thermal ALD of Ru on Ru(10-11) from Ru(chd)(CO)3, then CH3OH, doses: 10 Pa for 2 s then 100 Pa for 10 s, with 5 s purges, chd: 1,3-cyclohexadiene; a mean-field microkinetic model on rev-vdW-DF2 (worse than guessing on published processes) (remark: this model missed its lab check; the precursor already loosens a ligand as it lands; the model has no sink for the precursor's carbon, so any that stays limits growth; by-products leave only because the model's crowding weakens their binding; unlimited, CVD-like growth from an endless supply of gas, with solid C favoured); net growth per cycle (GPC) of Ru at 100 °C: 2.2 atoms/nm²